Computed values

## LuTaAs₂ (P6₃/mmc)
GGA-PBEsol results
formation energy: -0.85 eV/atom

## TiBrCl₂ (P1)
BEEF-vdW results
volume: 27.0 Å³/atom

## WVC₂ (P-6)
GGA-PBEsol results
density of states within about 0.4 eV of the Fermi level: 0.409 states/eV per atom
shear modulus (Hill average): 140.5 GPa
Young's modulus (Hill average): 366.3 GPa
elastic constant C11: 479.6 GPa
elastic constant C12: 237.2 GPa
elastic constant C13: 175.9 GPa

## Cs3RbPd2H8 (P-4)
MACE-MPA-0 (machine-learned potential) results
bulk modulus: 16 GPa

## NiCuN (P4/nmm), pressure: 12 GPa
HISS results
remark: doubtful: it relaxed to a cell whose proportions differ from the given one's by over 8%; without LO-TO splitting
highest zone-center phonon: 598 cm-1

## Ni₂AgGa₂ (P-3m1)
PBEsol+DMFT results
largest lasting moment of a d shell in the paramagnet: 0.060 μB
largest instantaneous moment of a d shell: 0.967 μB
mass enhancement of the quasiparticles: 1.229

## TiTaAlN (P-6m2)
r2SCAN meta-GGA results
volume: 13.4 Å³/atom

## GaAl₃N₃As (Cm)
TM results
volume: 13.3 Å³/atom

## Sr4TiSnO8 (C2/m)
HSE06 hybrid DFT results
remark: doubtful: it includes the strain energy of another functional's geometry
formation energy: -2.79 eV/atom

## In₂AlGa₃N₆ (P1)
GFN1-xTB (tight binding) results
lowest optical phonon at the zone centre (negative if imaginary): 76.29 cm⁻¹

## Zr₂Mo₃Ir (R-3m)
GGA-PBEsol results
density of states within about 0.2 eV of the Fermi level: 0.762 states/eV per atom
shear modulus (Hill average): 66.44 GPa
Young's modulus (Hill average): 181.1 GPa
elastic constant C11: 314.5 GPa
elastic constant C12: 180.8 GPa
elastic constant C13: 157.4 GPa

## yttrium orthoaluminate (R-3c)
WC results
calculated smallest direct gap: 5.106 eV

## Rh₈PdPt (P4/m)
r2SCAN+SOC results
formation energy: 0.02 eV/atom

## MgCrO4 (P21/c)
HSE06 hybrid DFT results
calculated smallest direct gap: 4.393 eV

## Zr₂WTi₃ (R-3m)
HSE06 hybrid DFT results
volume: 18.9 Å³/atom

## Ca₃EuSn₈ (P-3m1)
PET-OMat-S (machine-learned potential) results
bulk modulus: 35 GPa